Calculated properties

compound  space group  theory  result
Cr3Se3S  Cm  r2SCAN  rms displacement of S along the a axis at 298 K 0.082 angstrom; root mean square displacement (RMSD) of S along the crystallographic b axis at 298 K 0.084 angstrom; u_rms of S along c at 298 K 0.082 angstrom
InAl2N3  Cc  r2SCAN  rms displacement of In along the a axis at 298 K 0.063 angstrom; root mean square displacement (RMSD) of In along the crystallographic b axis at 298 K 0.062 angstrom; u_rms of In along c at 298 K 0.064 angstrom; rms displacement of Al along the a axis at 298 K 0.059 angstrom; root mean square displacement (RMSD) of Al along the crystallographic b axis at 298 K 0.058 angstrom; u_rms of Al along c at 298 K 0.060 angstrom
CdAlIO6  P-31c  r2SCAN  u_rms of Cd along c at 298 K 0.073 angstrom; u_rms of Cd perpendicular to c at 298 K 0.082 angstrom; u_rms of Al along c at 298 K 0.080 angstrom; u_rms of Al perpendicular to c at 298 K 0.062 angstrom; u_rms of I along c at 298 K 0.064 angstrom; u_rms of I perpendicular to c at 298 K 0.053 angstrom
YCuS2  P2/m  r2SCAN  rms displacement of S along the a axis at 298 K 0.083 angstrom; root mean square displacement (RMSD) of S along the crystallographic b axis at 298 K 0.085 angstrom; u_rms of S along c at 298 K 0.088 angstrom
LiCrS2  P-3m1  r2SCAN  u_rms of Li along c at 298 K 0.123 angstrom; u_rms of Li perpendicular to c at 298 K 0.153 angstrom; u_rms of Cr along c at 298 K 0.075 angstrom; u_rms of Cr perpendicular to c at 298 K 0.071 angstrom; u_rms of S along c at 298 K 0.080 angstrom; u_rms of S perpendicular to c at 298 K 0.075 angstrom
Nb3SeBr7  P3m1  r2SCAN+rVV10  u_rms of Nb along c at 298 K 0.104 angstrom; u_rms of Nb perpendicular to c at 298 K 0.081 angstrom; u_rms of Se along c at 298 K 0.099 angstrom; u_rms of Se perpendicular to c at 298 K 0.094 angstrom; u_rms of Br along c at 298 K 0.120 angstrom; u_rms of Br perpendicular to c at 298 K 0.101 angstrom
Zr2Fe3Ge  P63/mmc  r2SCAN  u_rms of Zr along c at 298 K 0.067 angstrom; u_rms of Zr perpendicular to c at 298 K 0.066 angstrom; u_rms of Fe along c at 298 K 0.064 angstrom; u_rms of Fe perpendicular to c at 298 K 0.064 angstrom; u_rms of Ge along c at 298 K 0.064 angstrom; u_rms of Ge perpendicular to c at 298 K 0.067 angstrom
Cs3NbSe4  Pnma  r2SCAN+rVV10  rms displacement of Se along the a axis at 298 K 0.161 angstrom; root mean square displacement (RMSD) of Se along the crystallographic b axis at 298 K 0.190 angstrom; u_rms of Se along c at 298 K 0.169 angstrom
Cd2BeO3  Cmc21  r2SCAN  rms displacement of Cd along the a axis at 298 K 0.093 angstrom; root mean square displacement (RMSD) of Cd along the crystallographic b axis at 298 K 0.095 angstrom; u_rms of Cd along c at 298 K 0.103 angstrom; rms displacement of Be along the a axis at 298 K 0.088 angstrom; root mean square displacement (RMSD) of Be along the crystallographic b axis at 298 K 0.080 angstrom; u_rms of Be along c at 298 K 0.079 angstrom
La2ZnPdO6  P21/c  r2SCAN  rms displacement of La along the a axis at 298 K 0.077 angstrom; root mean square displacement (RMSD) of La along the crystallographic b axis at 298 K 0.077 angstrom; u_rms of La along c at 298 K 0.077 angstrom; rms displacement of Zn along the a axis at 298 K 0.075 angstrom; root mean square displacement (RMSD) of Zn along the crystallographic b axis at 298 K 0.074 angstrom; u_rms of Zn along c at 298 K 0.077 angstrom
SrMgPt  Pnma  r2SCAN  rms displacement of Sr along the a axis at 298 K 0.099 angstrom; root mean square displacement (RMSD) of Sr along the crystallographic b axis at 298 K 0.102 angstrom; u_rms of Sr along c at 298 K 0.101 angstrom; rms displacement of Mg along the a axis at 298 K 0.103 angstrom; root mean square displacement (RMSD) of Mg along the crystallographic b axis at 298 K 0.104 angstrom; u_rms of Mg along c at 298 K 0.110 angstrom
Rb2LiCrI6  C2/m  r2SCAN+U+rVV10  rms displacement of Cr along the a axis at 298 K 0.136 angstrom; root mean square displacement (RMSD) of Cr along the crystallographic b axis at 298 K 0.135 angstrom; u_rms of Cr along c at 298 K 0.143 angstrom; rms displacement of I along the a axis at 298 K 0.177 angstrom; root mean square displacement (RMSD) of I along the crystallographic b axis at 298 K 0.176 angstrom; u_rms of I along c at 298 K 0.171 angstrom